First-principles data

When the reaction O-[C3H9Si]* + Y(MeCp)3 → O-Y(MeCp)2* + [C3H9Si]MeCp (Y(MeCp)3 = tris(methylcyclopentadienyl)yttrium) at a full inhibitor layer of (dimethylamino)trimethylsilane (bound by SiMe3(NMe2) + H* → SiC3H9* + C2H7N; 2.5 per nm²) on amorphous HfO2 with 6.7 OH/nm² (1.19 nm² supercell, gas pressure 10 Pa) is calculated with transition-state theory on HSE06-D3(BJ)//r2SCAN+rVV10 (remark: not checked against measurements; from a constrained structure, not a true saddle; one patch of a glass that a learned potential made; the final products' energy is unknown; with estimated vibrations), the log₁₀ of the net reaction rate per surface site (s⁻¹) at 150 °C, side reactions ignored is -39.6, the log₁₀ of the net reaction rate per surface site (s⁻¹) at 250 °C, side reactions ignored is -32.7 and the log₁₀ of the net reaction rate per surface site (s⁻¹) at 350 °C, side reactions ignored is -27.9.
When the reaction HfCl4 → HfCl3* + Cl* at a full inhibitor layer of ethanethiol (bound by EtSH → C2H5S* + ½ H2; 6.1 per nm²), less one molecule per cell, on bare W(110) (1.48 nm² cell, gas at 10 Pa) is calculated with transition-state theory on r2SCAN+rVV10 (remark: not checked against measurements; from a constrained structure, not a true saddle; the product can fall back, so it assumes a further step that takes 1 s; the top may be a constrained point on the way into the layer; the top of the way in, as none of the reaction's own was located; with estimated vibrations), the log₁₀ of the net reaction rate per surface site (s⁻¹) at 150 °C, side reactions ignored is 1.2.
We ran transition-state theory on r2SCAN+rVV10 on the reaction [C3H7O]* + Ru(EtCp)2 → EtCp* + [C3H7O]Ru(EtCp) (Ru(EtCp)2 = bis(ethylcyclopentadienyl)ruthenium) at a full inhibitor layer of isopropanol (bound by iPrOH → C3H7O* + ½ H2; 3.4 per nm²) on clean Cu(111) (1.48 nm² supercell, gas pressure 10 Pa) (remark: not checked against measurements; a lower path may exist; an inhibitor lifts off the surface, over an unknown barrier; from a constrained structure, not a true saddle; includes a rearrangement of the surface; the products lie above the transition state; the top may be a constrained point on the way into the layer; with estimated vibrations) and found that its log₁₀ of the net reaction rate per surface site (s⁻¹) at 150 °C, side reactions ignored is -26.3, its log₁₀ of the net reaction rate per surface site (s⁻¹) at 250 °C, side reactions ignored is -20.6 and its log₁₀ of the net reaction rate per surface site (s⁻¹) at 350 °C, side reactions ignored is -16.8.
When the reaction O-H* + HfCl4 → O-HfCl3* + HCl at a full inhibitor layer of (dimethylamino)dimethyl(3,3,3-trifluoropropyl)silane (bound by SiMe2(C2H4CF3)(NMe2) + H* → SiC5H10F3* + C2H7N; 2.1 per nm²), less one molecule per cell, on amorphous SiO2 with 4.1 OH/nm² (1.45 nm² supercell, gas pressure 10 Pa) is calculated with transition-state theory on r2SCAN+rVV10 (remark: not checked against measurements; one patch of a glass that a learned potential made; the slab has a lower form; with estimated vibrations), the log₁₀ of the net reaction rate per surface site (s⁻¹) at 150 °C, side reactions ignored is 3.2, the log₁₀ of the net reaction rate per surface site (s⁻¹) at 250 °C, side reactions ignored is 2.5 and the log₁₀ of the net reaction rate per surface site (s⁻¹) at 350 °C, side reactions ignored is 2.0.
We ran transition-state theory on rev-vdW-DF2//r2SCAN+rVV10 on the reaction Mo(cht)(CO)3 → C10H7MoO3* + H* (by C-H scission, on the surface's metal atoms; Mo(cht)(CO)3 = tricarbonyl(cycloheptatriene)molybdenum) at a full inhibitor layer of aniline (bound by aniline → C6H6N* + ½ H2; 4.5 per nm²) on clean TiN(100) (1.78 nm² supercell, gas pressure 10 Pa) (remark: not checked against measurements; from a constrained structure, not a true saddle; other bonds change too; the final products' energy is unknown; with estimated vibrations) and found that its log₁₀ of the net reaction rate per surface site (s⁻¹) at 150 °C, side reactions ignored is -54.1, its log₁₀ of the net reaction rate per surface site (s⁻¹) at 250 °C, side reactions ignored is -44.4 and its log₁₀ of the net reaction rate per surface site (s⁻¹) at 350 °C, side reactions ignored is -37.7.
When the reaction Ru(EtCp)2 → C14H17Ru* + H* (by C-H scission; Ru(EtCp)2 = bis(ethylcyclopentadienyl)ruthenium) at a full inhibitor layer of butyl(dimethylamino)dimethylsilane (bound by SiMe2(nBu)(NMe2) → SiC8H20N* + ½ H2; 1.9 per nm²) on clean Ru(0001) (1.57 nm² supercell, gas pressure 10 Pa) is calculated with transition-state theory on optB88-vdW//r2SCAN+rVV10 (remark: not checked against measurements; an unconfirmed saddle; assumes that the H is carried off; the inhibitors move aside, over an unknown barrier; with estimated vibrations), the log₁₀ of the net reaction rate per surface site (s⁻¹) at 150 °C, side reactions ignored is -1.6, the log₁₀ of the net reaction rate per surface site (s⁻¹) at 250 °C, side reactions ignored is -1.6 and the log₁₀ of the net reaction rate per surface site (s⁻¹) at 350 °C, side reactions ignored is -1.6.
When the reaction O-[C4H12NSi]* + WCl5 → O-WCl4* + [C4H12NSi]Cl at a full inhibitor layer of bis(dimethylamino)dimethylsilane (bound by SiMe2(NMe2)2 + H* → SiC4H12N* + C2H7N; 1.8 per nm²) on amorphous Al2O3 with 7.2 OH/nm² (1.11 nm² supercell, gas pressure 10 Pa) is calculated with transition-state theory on rev-vdW-DF2//r2SCAN+rVV10 (remark: not checked against measurements; from a constrained structure, not a true saddle; one patch of a glass that a learned potential made; the slab has a lower form; the true top may be higher; with estimated vibrations), the log₁₀ of the net reaction rate per surface site (s⁻¹) at 250 °C, side reactions ignored is 1.3, the log₁₀ of the net reaction rate per surface site (s⁻¹) at 400 °C, side reactions ignored is 0.6 and the log₁₀ of the net reaction rate per surface site (s⁻¹) at 550 °C, side reactions ignored is 0.2.